Simulation summary

Crystal  Space group  System  Method  Electron affinity [eV]
In2AlAs2Sb  Cm  (010) facet, 4.3 Å film  DFT (PBEsol)  3.7